DFT results

According to optB88-vdW//rev-vdW-DF2, the reaction Al(N(CH3)2)2Cl* → Al(N(CH3)2)2* + Cl* on Al/Cu-terminated θ-CuAl2(101) (remark: the same calculation in rev-vdW-DF2 missed its lab check) has an activation barrier relative to the adsorbed reactant of 0.64 eV and an energy of the activated complex relative to the reactant in the gas phase of -1.91 eV.
At the r2SCAN-D4/SMD//B3LYP-D4 with no outer waters level, the aqueous conversion of [Zr(C3H2O4)2(OH)(H2O)2]⁻ (pentagonal bipyramidal, singlet, ligand bound by 4 carboxyl O) to [Zr(C3H2O4)2(OH)(H2O)]⁻ (octahedral, singlet, ligand bound by 4 carboxyl O) (balanced by liquid water; ligand, in any protonation state: malonate) (remark: not checked against measurements) shows a ΔG°(25 °C) of -2.6 kJ/mol.